DFT results

With PBEsol, we obtain for MgCd<sub>2</sub>HgSeTe<sub>3</sub> (space group Cm, No. 8) an electron band mass of 0.05 m0.
With r2SCAN, we obtain for LiCdPTe4 (space group I-4) an electron band mass of 0.80 m0.
Calculations on NaAg<sub>2</sub>BiBr<sub>3</sub>Cl<sub>3</sub> (space group P1, No. 1) with TM yield an electron band mass of 1.03 m0.
Calculations on Ba<sub>2</sub>SnO<sub>4</sub> (space group P2<sub>1</sub>/m, No. 11) with r2SCAN yield an electron band mass of 0.48 m0.
Calculations on FrYS2 (space group P63/mmc) with PBEsol yield an electron band mass of 0.46 m0.
Calculations on Cs<sub>4</sub>Li<sub>4</sub>Te<sub>3</sub>Se (space group I4mm, No. 107) with optB88-vdW yield an electron band mass of 0.25 m0.
With TPSS, we obtain for CsLaLuF<sub>7</sub> (space group Amm2, No. 38) an electron band mass of 0.82 m0.
Calculations on Ga5PAs2Sb2 (space group Imm2) with SOGGA (remark: doubtful: the gap is so narrow that the bands may be inverted) yield an electron band mass of 0.03 m0.
With HSE12s, we obtain for In4C2SSe (space group I-4) an electron band mass of 0.10 m0.
With r2SCAN, we obtain for Mg<sub>2</sub>CdZnSe<sub>4</sub> (space group R3m, No. 160) an electron band mass of 0.24 m0.
Calculations on Sb<sub>4</sub>Te<sub>4</sub>SeS (space group P2/m, No. 10) with r2SCAN+rVV10 (remark: doubtful: the gap is so narrow that the bands may be inverted) yield an electron band mass of 0.08 m0.
With r2SCAN, we obtain for Y<sub>4</sub>ScAlN<sub>6</sub> (space group C2/m, No. 12) an electron band mass of 0.27 m0.
Calculations on ZrSn<sub>2</sub>Se<sub>6</sub> (space group P-3m1, No. 164) with rVV10 (remark: doubtful: the gap is so narrow that the bands may be inverted) yield an electron band mass of 0.43 m0.
With optPBE-vdW, we obtain for Bi<sub>2</sub>STeI<sub>2</sub> (space group P3m1, No. 156) an electron band mass of 1.06 m0.
Calculations on Li<sub>3</sub>ClIBr (space group Cc, No. 9) with LDA yield an electron band mass of 0.40 m0.
With PBEsol, we obtain for ordered Mg<sub>0.75</sub>Hg<sub>0.25</sub>Se (space group P-43m, No. 215) an electron band mass of 0.13 m0.
With r2SCAN+D3(BJ), we obtain for Sb4TeSe5 (space group Cm) (remark: doubtful: the gap is so narrow that the bands may be inverted) an electron band mass of 0.38 m0.
Calculations on Pb<sub>3</sub>SnSe<sub>2</sub>S<sub>2</sub> (space group C2/m, No. 12) with BEEF-vdW (remark: doubtful) yield an electron band mass of 0.15 m0.
With LDA, we obtain for Mg<sub>2</sub>Cd<sub>2</sub>ZnSe<sub>5</sub> (space group Imm2, No. 44) an electron band mass of 0.11 m0.
Calculations on Ba<sub>3</sub>SSe<sub>2</sub> (space group Immm, No. 71) with LDA (remark: doubtful) yield an electron band mass of 0.38 m0.
With mBEEF, we obtain for Al2TeSe (space group R3m) (remark: doubtful) an electron band mass of 0.47 m0.
With r2SCAN, we obtain for FrLuTe<sub>2</sub> (space group P6<sub>3</sub>/mmc, No. 194) an electron band mass of 0.44 m0.
With PBEsol, we obtain for Ag<sub>2</sub>ZnHfTe<sub>4</sub> (space group I-42m, No. 121) an electron band mass of 0.50 m0.
With PBEsol+D3(BJ), we obtain for NaLaOsH<sub>6</sub> (space group F-43m, No. 216) an electron band mass of 0.71 m0.